Simulation summary

Pb₂ZrNbO₆ (Pmm2, no. 25) by SevenNet-l3i5 (machine-learned potential) -> E_f -2.16 eV atom⁻¹
TaMo (Cmmm, no. 65) by PBE+SOC -> E_f -0.10 eV atom⁻¹
NaScRu2O6 (I-42m) by DFT-PBEsol -> E_f -1.65 eV atom⁻¹
InCuO (P2/c) by MACE-MPA-0 (machine-learned potential) (remark: doubtful: it relaxed to a cell whose proportions differ from the given one's by over 8%) -> E_f -0.57 eV atom⁻¹
Zn₃Ge₂ (P4/mbm, no. 127) by DFT-PBE -> E_f 0.24 eV atom⁻¹
HfVO₄ (Pc, no. 7) by DFT-PBE -> E_f -2.91 eV atom⁻¹
Sc₂IrCoO₆ (P4mm, no. 99) by DFT (LDA) (remark: doubtful: it includes the strain energy of another functional's geometry) -> E_f -2.09 eV atom⁻¹
CaAgZn2 (Fm-3m) by MACE-MPA-0 (machine-learned potential) -> E_f -0.18 eV atom⁻¹
RuCo₆Ni (Pm, no. 6) by DFT-PBEsol -> E_f 0.09 eV atom⁻¹
Pb₂ZrTiO₆ (Pmm2, no. 25), relaxed from a Pmm2 structure by DFT (r2SCAN) -> E_f -2.62 eV atom⁻¹
MnHg₃OF₆ (P6₃mc, no. 186) by PBE+U -> E_f -1.81 eV atom⁻¹
RbMgBO3 (P63/mmc) by r2SCAN+rVV10 -> E_f -2.56 eV atom⁻¹
AuYS₂ (P3m1, no. 156) by DFT (LDA) (remark: doubtful: it includes the strain energy of another functional's geometry) -> E_f -1.20 eV atom⁻¹
Sr2ZrRuO6 (C2/m) by WC (remark: doubtful: it includes the strain energy of another functional's geometry) -> E_f -2.85 eV atom⁻¹
TaNb₃O₈ (P2/m, no. 10) by DFT (LDA) -> E_f -3.02 eV atom⁻¹
Rb₄SrSe₂F₂ (P4/mmm, no. 123) by PET-MAD-S 1.6+D3(BJ) (machine-learned potential) -> E_f -1.81 eV atom⁻¹
MgPd3 (Cmmm) by AM05 (remark: doubtful: it includes the strain energy of another functional's geometry) -> E_f -0.42 eV atom⁻¹
La2BiAlO6 (P4/mmm) by RPBE (remark: doubtful: it includes the strain energy of another functional's geometry) -> E_f -2.13 eV atom⁻¹
Ga₃PAs₂ (Cc, no. 9) by DFT-PBE -> E_f -0.37 eV atom⁻¹
Al₄PAs₂Sb (Aem2, no. 39) by DFT-PBEsol -> E_f -0.36 eV atom⁻¹
MgZnAsCl (P3m1, no. 156) by WC (remark: doubtful: it includes the strain energy of another functional's geometry) -> E_f -0.49 eV atom⁻¹
SnSiO₄ (P2₁, no. 4) by revPBE (remark: doubtful: it includes the strain energy of another functional's geometry) -> E_f -1.93 eV atom⁻¹
tetragonal LaC₂ by vdW-DF-cx (remark: doubtful: it includes the strain energy of another functional's geometry) -> E_f -0.14 eV atom⁻¹ [measured: formation enthalpy = -17 kcal/mol, or -0.246 eV/atom (298 K)]
D022 TiAl₃ (I4/mmm, no. 139) by DFT-PBEsol -> E_f -0.41 eV atom⁻¹ [measured: formation enthalpy = -142.3 kJ/mol (γ)]